## CsTlRuO4 [I-4, #82]
r2SCAN+rVV10 shifted to the HSE06 gap results
n(E ⊥ c) at 589 nm: 2.10
RI at 589 nm (along c): 2.09

## Sr2SeCl2 [R-3m, #166]
r2SCAN+rVV10 shifted to the HSE06 gap results
n(E ⊥ c) at 589 nm: 1.92
RI at 589 nm (along c): 1.87

## Li2TlScCl6 [R-3]
r2SCAN+rVV10 shifted to the HSE06 gap results
n(E ⊥ c) at 589 nm: 1.78
RI at 589 nm (along c): 1.83

## Li3CrU2S6 [P-1, #2]
r2SCAN shifted to the HSE06 gap results
n at 589 nm along the indicatrix axis 28° from the crystallographic c axis: 1.57
refractive index at 589 nm in a direction 61° from the b axis: 2.36
index of refraction at 589 nm along a principal axis tilted 22° from a: 2.40

## C22H24O8 [P-1, #2]
r2SCAN+rVV10 shifted to the HSE06 gap results
refractive index at 589 nm in a direction 43° from the b axis: 1.55
index of refraction at 589 nm along a principal axis tilted 40° from a: 1.85
n at 589 nm along the indicatrix axis 34° from the crystallographic c axis: 1.88

## Ca7TaSi2N9 [P2_1/m, #11]
r2SCAN shifted to the HSE06 gap results
n at 589 nm along the indicatrix axis 20° from the crystallographic c axis: 2.28
index of refraction at 589 nm along a principal axis tilted 18° from a: 2.33
n (E ∥ b, λ = 589 nm): 2.36

## PdSnS4 [P2/m, #10]
r2SCAN+rVV10 shifted to the HSE06 gap results
n(589 nm, E ⊥ ab): 3.48
n (E ∥ b, λ = 589 nm): 4.02
real part of the refractive index for E ∥ a at 589 nm: 4.16

## Rb2TeBr4F2 [C2/m, #12]
r2SCAN+rVV10 shifted to the HSE06 gap results
index of refraction at 589 nm along a principal axis tilted 51° from a: 1.76
n at 589 nm along the indicatrix axis 38° from the crystallographic c axis: 2.31
n (E ∥ b, λ = 589 nm): 2.47

## AcMn2PaO8 [I-4]
r2SCAN+U shifted to the HSE06 gap results
n(E ⊥ c) at 589 nm: 2.46
RI at 589 nm (along c): 2.23

## DyCu3S3 [R-3, #148]
r2SCAN shifted to the HSE06 gap results
n(E ⊥ c) at 589 nm: 3.07
RI at 589 nm (along c): 3.29

## CuScS2 [P3m1, #156]
r2SCAN shifted to the HSE06 gap results
n(E ⊥ c) at 589 nm: 3.19
RI at 589 nm (along c): 3.26

## Fr2CoSe2 [Ibam, #72]
r2SCAN+rVV10 shifted to the HSE06 gap results
real part of the refractive index for E ∥ a at 589 nm: 2.12
n (E ∥ b, λ = 589 nm): 2.13
RI at 589 nm (along c): 2.34

## KAcTe2 [P6_3/mmc, #194]
r2SCAN+rVV10 shifted to the HSE06 gap results
n(E ⊥ c) at 589 nm: 2.60
RI at 589 nm (along c): 2.47

## Ca2CeZrAs4 [P2/m]
r2SCAN shifted to the HSE06 gap results
real part of the refractive index for E ∥ a at 589 nm: 3.01
n (E ∥ b, λ = 589 nm): 3.14
n(589 nm, E ⊥ ab): 3.21

## C6H6N4NiS2 [P212121]
r2SCAN+rVV10 shifted to the HSE06 gap results
real part of the refractive index for E ∥ a at 589 nm: 1.89
n (E ∥ b, λ = 589 nm): 1.88
RI at 589 nm (along c): 1.75

## C10H6ClNO [P2_1/c, #14]
r2SCAN+rVV10 shifted to the HSE06 gap results
n (E ∥ b, λ = 589 nm): 1.72
RI (589 nm, ⊥ bc plane): 1.95
RI at 589 nm (along c): 2.48

## Cs2NiPuO6 [C2/m, #12]
r2SCAN+U shifted to the HSE06 gap results
n (E ∥ b, λ = 589 nm): 2.03
RI at 589 nm (almost normal to the bc plane): 2.07
n at 589 nm along the indicatrix axis 3° from the crystallographic c axis: 3.03

## ordered Cs0.75Rb0.25O2 [I-42m, #121]
r2SCAN+rVV10 shifted to the HSE06 gap results
n(E ⊥ c) at 589 nm: 1.59
RI at 589 nm (along c): 1.60

## KMgCrF6 [P-31c, #163]
r2SCAN+U shifted to the HSE06 gap results
n(E ⊥ c) at 589 nm: 1.42
RI at 589 nm (along c): 1.40

## V2O3F [Amm2, #38]
r2SCAN+U shifted to the HSE06 gap results
real part of the refractive index for E ∥ a at 589 nm: 3.68
n (E ∥ b, λ = 589 nm): 3.86
RI at 589 nm (along c): 3.10

## potassium lanthanum ferrocyanide [P-31c, #163]
r2SCAN shifted to the HSE06 gap results
n(E ⊥ c) at 589 nm: 1.77
RI at 589 nm (along c): 1.76

## C11H11F2NO3 [P2_1, #4]
r2SCAN+rVV10 shifted to the HSE06 gap results
index of refraction at 589 nm along a principal axis tilted 34° from a: 1.59
n (E ∥ b, λ = 589 nm): 1.72
n at 589 nm along the indicatrix axis 33° from the crystallographic c axis: 1.77

## C18H10Cl2N2O4 [P2_1/c, #14]
r2SCAN+rVV10 shifted to the HSE06 gap results
n (E ∥ b, λ = 589 nm): 1.95
index of refraction at 589 nm along a principal axis tilted 32° from a: 2.24
n at 589 nm along the indicatrix axis 56° from the crystallographic c axis: 2.58

## C12H8N2O9P2VZn2 [P-1, #2]
r2SCAN+rVV10 shifted to the HSE06 gap results
index of refraction at 589 nm along a principal axis tilted 33° from a: 1.57
n at 589 nm along the indicatrix axis 33° from the crystallographic c axis: 1.87
refractive index at 589 nm in a direction 46° from the b axis: 1.96

## RbNaMg2As2 [P4mm]
r2SCAN+rVV10 shifted to the HSE06 gap results
n(E ⊥ c) at 589 nm: 2.94
RI at 589 nm (along c): 3.19

## Cs2NbO4H [Cmc21]
r2SCAN shifted to the HSE06 gap results
real part of the refractive index for E ∥ a at 589 nm: 1.67
n (E ∥ b, λ = 589 nm): 1.67
RI at 589 nm (along c): 1.65

## GdTa4O12 [Pm, #6]
r2SCAN shifted to the HSE06 gap results
refractive index n for 589 nm light polarised almost normal to the a–b plane: 1.87
index of refraction at 589 nm along a principal axis tilted 7° from a: 2.22
n (E ∥ b, λ = 589 nm): 2.63

## CsNa2PuF6 [R3, #146]
r2SCAN shifted to the HSE06 gap results
n(E ⊥ c) at 589 nm: 1.48
RI at 589 nm (along c): 1.47

## RbAgAc2F8 [Pmmm]
r2SCAN shifted to the HSE06 gap results
real part of the refractive index for E ∥ a at 589 nm: 1.54
n (E ∥ b, λ = 589 nm): 1.53
RI at 589 nm (along c): 1.54

## Ca4BiAsO [I4mm, #107]
r2SCAN shifted to the HSE06 gap results
n(E ⊥ c) at 589 nm: 3.35
RI at 589 nm (along c): 3.06

## CsTmSiS4 [P2_12_12_1, #19]
r2SCAN+rVV10 shifted to the HSE06 gap results
real part of the refractive index for E ∥ a at 589 nm: 2.25
n (E ∥ b, λ = 589 nm): 2.21
RI at 589 nm (along c): 2.17

## Ce2HTe2F [P-6m2]
r2SCAN shifted to the HSE06 gap results
n(E ⊥ c) at 589 nm: 2.72
RI at 589 nm (along c): 2.89